DFT results

Task: estimate the spin-polarised G₀W₀@r2SCAN+U (with r2SCAN+U's spin-orbit coupling added) result for ferrous molybdate (P2/c, monoclinic) (start: r²SCAN+U).
Answer: SOC-corrected offset of the lowest empty d level above the CBM in one-shot GW starting from r2SCAN+U 0.00 eV

Q: What does spin-polarised G₀W₀@r2SCAN+U (with r2SCAN+U's spin-orbit coupling added) give for ScV2O6 (Cm, monoclinic) (start: r²SCAN+U)?
A: The SOC-corrected offset of the lowest empty d level above the CBM in one-shot GW starting from r2SCAN+U is 0.00 eV.